Simulation summary

SevenNet-l3i5 (machine-learned potential) gives a two-dimensional structure of Ti$_{2}$SnS$_{3}$Se$_{3}$ (remark: doubtful: the cell and its end members may not have kept one structure) an energy of mixing from TiSSe and SnSSe as such sheets of 14.66 meV/atom.
DFT-PBE gives a two-dimensional structure of TiSn$_{2}$S$_{3}$Se$_{3}$ (remark: doubtful: the cell and its end members may not have kept one structure) an energy of mixing from TiSSe and SnSSe as such sheets of 55.20 meV/atom.